Simulation summary

Calculations on a neutral Y vacancy defect (v_{Y}) in trigonal Sb₂ScY (space group No. 164) (calculated in a cell of 36 atoms) with r²SCAN yield a density of states within about 0.4 eV of the Fermi level of 0.247 states/eV per atom.
Calculations on tetragonal ClMnO₃Sr₂(100) surface (space group No. 129) (5.8 Å thin film) with r²SCAN yield an electron affinity of 3.22 eV.
With HSE06, we obtain for monoclinic Ag₄Ba₃Sn₂(010) surface (space group No. 12) (4.8 Å thin film) (remark: doubtful: it includes the strain energy of another functional's geometry) a surface energy of 0.56 J/m2.
With PET-OMat-S (machine-learned potential), we obtain for a neutral Al antisite on the P site (Al_{P}) (next to 4 In) in orthorhombic AlAs₂In₄P₃ (space group No. 44) (30 atoms per supercell, pure elements as reference) a formation energy of 2.44 eV.